DFT results

When the (001) surface of TlAt in Fm-3m (14.0 Å film) is calculated with DFT (PBEsol), the ionisation energy is 4.98 eV.
We ran DFT (PBEsol) on BaCaP2 in P-6m2 and found that its elastic constant C44 is 30.19 GPa, its isotropic Poisson ratio (VRH) is 0.259, its longitudinal sound velocity vl (polycrystalline) is 4.874 km s⁻¹, its shear sound speed (polycrystalline) is 2.780 km s⁻¹ and its elastic Debye temperature θD is 302.9 K.
We ran r2SCAN meta-GGA on the (111) surface of Cs2BiF6 in Fm-3m (10.7 Å film) and found that its DOS near EF (about ±0.2 eV) is 0.550 states/eV per atom.
We ran HSE06 hybrid DFT on the (110) surface of Ir4RhAl5 in P4/mmm (8.5 Å film) (remark: doubtful) and found that its work function φ is 5.12 eV.
We ran DFT (PBEsol) on intermetallic V2Mo5(001) surface in C2/m (20.4 Å thick film) and found that its work function φ is 3.84 eV.
When BaPdIn in C2/m is calculated with TM, the DOS near EF (about ±0.2 eV) is 0.677 states/eV per atom.
When Na_Fe in L12 Fe3Ge (on 1 of 24 sublattice sites) is calculated with r2SCAN+rVV10, the DOS near EF (about ±0.4 eV) is 0.532 states/eV per atom, the spin polarization near EF is -9.09 %, the net spin magnetisation per cell is 60.32 Bohr magnetons and the maximum local spin moment is 2.803 Bohr magnetons.
When Ta_Sc (site 2 of 3) in intermetallic LaSc3Zn4 in P4/mmm (on 1 of 12 sublattice sites) is calculated with PET-OMat-S (machine-learned potential), the substitutional energy is 1.91 eV.
When the (100) face of calcium nickel germanide (Ca2Ni2Ge) in C2/c (8.9 Å thick film) is calculated with MVS, the work function φ is 2.89 eV.
We ran HISS on the (100) surface of Fe2Pt2Pd5 in C2/m (8.2 Å film) and found that its work function φ is 4.59 eV.
When the (100) face of barium yttrium bismuth sulfide (Ba2Y2Bi2S) in I4/mmm (10.3 Å thick film) is calculated with PET-OMat-S (machine-learned potential), the surface formation energy is 0.42 J/m².
We ran HSE12 on intermetallic Ag5Cu4(100) surface in Fmm2 (7.8 Å thick film) and found that its calculated E_gap is 0.00 eV.
When Tl_Sn in SnSb2Te4 in R-3m (on 1 of 4 sublattice sites) is calculated with optB88-vdW (remark: doubtful: it includes the strain energy of another functional's geometry), the substitutional energy is 0.18 eV.
When a sheet of PdCl2 is calculated with HSE06 hybrid DFT, the E_vac − E_CBM is 5.06 eV.
We ran optPBE-vdW on the (10-10) surface of TiPd2In in P63/mmc (11.4 Å film) (remark: doubtful: it includes the strain energy of another functional's geometry) and found that its surface formation energy is 1.59 J/m².
We ran r2SCAN meta-GGA on cubic perovskite strontium metasilicate and found that its calculated E_gap is 3.68 eV.
We ran HSE06 hybrid DFT on In substituting for Pd (site 2 of 3) in La2Pd4Al3Si in P-4m2 (1 in 16) and found that its substitutional energy is 1.19 eV.
When Sb_S (next to 1 Nb and 2 Ta) in tantalum niobium tungsten sulfide (TaNb2WS8) in Pmm2 (on 1 of 16 sublattice sites) is calculated with r2SCAN+rVV10, the substitutional energy is 2.62 eV.
We ran DFT (PBEsol) on intermetallic Y3PtAu2In3 in P-62m and found that its E_f is -0.90 eV atom⁻¹.
We ran DFT (PBEsol) on a (100) slab of intermetallic Mg4PdAl (thickness ≈ 10 Å, Cd substituted for the outermost Mg) and found that its DOS near EF (about ±0.2 eV) is 0.423 states/eV per atom.
When Ir2Pd2CoNi3Si4 in Fmm2 is calculated with r2SCAN+rVV10, the DOS near EF (about ±0.4 eV) is 0.484 states/eV per atom and the ΔH_mix relative to IrPdNi2Si2 (P4mm) and IrPdCo2Si2 (P4mm) is 2.172 meV per atom.
When Ta_Ti in intermetallic TiAuAl in F-43m (on 1 of 8 sublattice sites) is calculated with SCAN+rVV10 (remark: doubtful: it includes the strain energy of another functional's geometry), the substitutional energy is 1.72 eV.
When the (10-10) face of yttrium tin carbide (Y2SnC) in P6_3/mmc (9.3 Å thick film) is calculated with DFT (PBEsol), the surface formation energy is 1.41 J/m².
When the (100) face of potassium calcium tin sulfide (K2CaSn2S4) in C2/m (6.5 Å thick film) is calculated with HSE06 hybrid DFT, the surface formation energy is 0.24 J/m².
We ran EAM (force field) on Co3Cu5 in P2/m and found that its volume per atom is 11.6 A^3/atom.
When hafnium tin telluride (HfSnTe2) in P4mm is calculated with rVV10, the volume per atom is 27.5 A^3/atom.
We ran r2SCAN+rVV10 on Co_Al in chalcopyrite copper aluminum disulfide (on 1 of 8 sublattice sites) and found that its net spin magnetisation per cell is 2.001 Bohr magnetons and its maximum local spin moment is 2.160 Bohr magnetons.
When chromium indium aluminum carbide (Cr4InAlC2) in P-6m2 is calculated with DFT (PBEsol) (remark: without LO-TO splitting), the top zone-centre optical mode is 686 cm-1.
When the (10-10) face of potassium bismuth telluride (KBiTe2) in R-3m (7.8 Å thick film) is calculated with HISS, the calculated direct gap Eg,dir is 0.208 eV.
When intermetallic Ni2AuCu in P4mm is calculated with BEEF-vdW (remark: doubtful: it includes the strain energy of another functional's geometry), the E_f is 0.11 eV atom⁻¹.
When the (11-20) face of tungsten molybdenum chromium nitride (WMo2CrN4) in P-6m2 (7.0 Å thick film) is calculated with BEEF-vdW (remark: doubtful: it includes the strain energy of another functional's geometry), the surface formation energy is 2.38 J/m².
We ran r2SCAN meta-GGA on the (110) surface of La2IrPd in Fm-3m (5.0 Å film) and found that its work function φ is 2.61 eV.